First-principles data

ScAu5 in P-62m, (10-10) surface, 13.0 Å film by GGA-PBEsol => DOS within ~0.2 eV of E_F 0.480 states/eV per atom
MgBeSe2 in I-42d by r2SCAN+D3(BJ) => effective mass of electrons 0.38 mₑ
Sc2TiVO6 in R3, neutral V vacancy, 40-atom cell, from the pure elements by r²SCAN (remark: not the ground state) => defect formation energy 2.35 eV
GeS2 in Fdd2, (100) surface, 6.4 Å film by r²SCAN => specific surface energy 0.46 J/m2